Zr₄TiHfSi₄ (P4/m)
functional: WC
calculated band-gap energy: 0.0 eV

Mo₂NbO₆ (P4₂/mnm), (100)-plane biaxial strain: +3%
functional: OFR2
calculated band-gap energy: 0.0 eV

Sc₃CP (Cmcm)
functional: r²SCAN
calculated band-gap energy: 0.0 eV

beta-CrPO₄, (010)-layered antiferromagnetic order
functional: WC
calculated band-gap energy: 1.2 eV

C₂₈H₂₆Si₂ (P1̄)
functional: r2SCAN+D3(BJ)
calculated band-gap energy: 1.0 eV

PdS₆Br₂ (P1̄)
functional: B3LYP
calculated band-gap energy: 2.4 eV

C₆H₈Ga₂O₄ (P1̄)
functional: DD-r2SCANH
calculated band-gap energy: 5.2 eV

Au₅Mn₃ (P4/mmm)
functional: GGA-PBEsol
calculated band-gap energy: 0.0 eV

LaPd2 (Fd-3m)
functional: r²SCAN
calculated band-gap energy: 0.0 eV

Ag₅Na₇Sb₄O₁₆ (P2)
functional: DD-RSH-CAM
calculated band-gap energy: 3.1 eV

C₂I₄ (P2₁/c), at p = 2 GPa
functional: SG4
calculated band-gap energy: 2.3 eV

Zn₆HgCdTe₈ (Cm), uniaxial [010] strain of -3%
functional: r²SCAN
calculated band-gap energy: 1.0 eV